Computed values

gaseous Ru(OAc)⁻, quintet, anion of: (acetato)ruthenium by ωB97X-D3(BJ) -> Hirshfeld charge on Ru -0.36 e, Hirshfeld charge on the acetato ligand -0.64 e, Hirshfeld spin population on the Ru atom 3.86, Hirshfeld spin population on the acetato ligand 0.14